{"formula": "scandium zirconium selenide (ScZrSe)", "case": "(101) surface slab, about 10 Å thick (on the ordered crystal's own axes)", "xc": "vdW-DF2", "DOS within ~0.2 eV of EF [states/eV per atom]": 1.020}